DFT results

* organosilicate glass (SiCOH) with CH3/Si = 1/3 (Si₃₀C₁₀O₅₅H₃₀ model), reaction Si-O + H2O → Si-OH + H-O of one molecule with one Si-O bond, at one 1.62 Å bond picked as typical, with the attacked Si bonded to 4 O, and the leaving O to 2 Si at an angle of 132° to the bond: r²SCAN on r²SCAN+rVV10 geometries (remark: the same calculation in r2SCAN+rVV10 missed its lab check on reaction energies; the glass is a bond-switching model) reaction energy ΔE referenced to the isolated molecule and the bare glass, negative if favorable 0.31 eV
* gas-phase dissociative ionization e⁻ + RhCp(CO)(PF3) → RhCp(PF3)⁺ + CO + 2 e⁻: PBE0-D3(BJ)//ωB97X-D3(BJ) (remark: not checked against measurements) 0 K thermochemical limit for the reaction 9.27 eV
* BH₃ on F-precovered Ir(111) (7.8 F/nm²), 1.03 nm² cell: rev-vdW-DF2 (remark: this method missed its lab check on clean surfaces) E_ads (negative if bound) -2.92 eV, ΔΔE_ads vs. clean surface (positive = weaker binding) -0.13 eV
* bare NiAl (110) substrate, I atom (bonded to Si; one of 3 alike) of intact adsorbed SiI4, coverage 1.08 per nm²: PBEsol ΔSCF on r²SCAN+rVV10 geometries (remark: not checked against measurements; at best metastable, as a reacted form is lower) I 3d5/2 core-electron binding energy shift (ΔCEBE) relative to I bound to Si in an isolated SiI₄ molecule once the adsorbate-free substrate's work function is added -1.75 eV
* amorphous InGaZnO4 of low density (5.24 g/cm³), In atom (bonded to 5 O at 2.06 to 2.27 Å) (the lower in coupling of 2 such), defect-free, quenched sample 5: r2SCAN (remark: such values missed their lab check, which had only other elements; a learned potential made the glass) nuclear quadrupole interaction constant C_Q(¹¹⁵In) 106 MHz, asymmetry ηQ of the quadrupole coupling tensor 0.83
* the aqueous oxidation of the Si-C bond of Si(OH)3-CH2SiH3 (a cluster model of SiC or SiCO) by H2SO5, 3 further explicit waters, etchant at 1 mol/L, its parts already together, multistep oxidation: ωB97M-V/SMD//B3LYP-D4 (remark: this method missed its lab check; the change with temperature is unreliable; probably too high, as this functional overestimates saddles with a long O-O bond) largest free energy barrier at 80 °C measured from the reactants or any preceding minimum 159.7 kJ mol⁻¹, log10(k_Eyring/s⁻¹) per bond at 80 °C with 1 mol/L pre-associated etchant -10.8, largest free energy barrier at 130 °C measured from the reactants or any preceding minimum 169.9 kJ mol⁻¹, log10(k_Eyring/s⁻¹) per bond at 130 °C with 1 mol/L pre-associated etchant -9.1
* bare (110) face of tantalum, butanethiol adsorbed, 1.23 nm² cell: r²SCAN+rVV10 change in the surface-normal dipole moment per cell on adsorption, positive if its positive end is on the vacuum side 0.61 e Å, ΔΦ_ads -0.90 eV, shift in the adsorption energy due to zero-point vibrations 0.02 eV, adsorption entropy ΔS_ads at 250 °C and 1 bar, harmonic approximation -189 J/(mol K)
* m-phase HfO₂(001) contacted on both sides by TaN(001), model's only Ta atom bonded to four N and one Ta in the electrode in a stack: PBEsol on r²SCAN geometries (remark: atoms' shifts narrowly missed their lab check; one small model of the interface; the stack has a lower, rebuilt form) Ta 4f initial-state BE shift from the mean line within the electrode -0.46 eV
* diamond cubic Si (Fd-3m), interstitial H next to interstitial O, net spin 0 μB at charge +1 and 1 μB at charge 0: HSE06 (remark: one charge is never the lowest (negative U); such values missed their lab check) full width at half maximum of the emission band at 0 K for electron capture at charge +1 0.08 eV, PL FWHM (0 K, hole capture, initial charge 0) 0.13 eV
* Mo (Im3̄m), isolated 1.1 nm thick (100) slab, 7 atomic layers: PBEsol on rescaled r²SCAN geometries (remark: this method missed its lab check on elements' work functions) work function 4.03 eV
* polar Pca2₁ phase of Hf₀.₂₅Zr₀.₇₅O₂ with 3.12 cat.% Sr and compensating vacancies on 1.56% of O sites, stress-free, one quasi-random Zr24Hf7SrO63 cell, single domain, axis 1 the long one and 3 along the polarization as counted from fluorite: PBEsol (remark: not checked against measurements) piezoelectric strain constant d33 -2.4 pm/V, piezoelectric strain constant d31 -1.8 pm/V, piezoelectric strain constant d32 -3.4 pm/V, piezoelectric strain constant d15 -3.0 pm/V, piezoelectric strain constant d24 8.4 pm/V, effective thin-film piezoelectric constant d33,f, clamped in plane, along c -4.13 pm/V
* Ru(C₃H₄N₂)(OH)(H₂O)₄⁺ (aq), octahedral, singlet, ligand bound by 1 ring N, protonated at ring N; ligand, in any protonation state: pyrazole: ωB97M-V/SMD//B3LYP-D4 with 12 explicit outer waters net IAO charge on the outer-sphere waters 0.13 e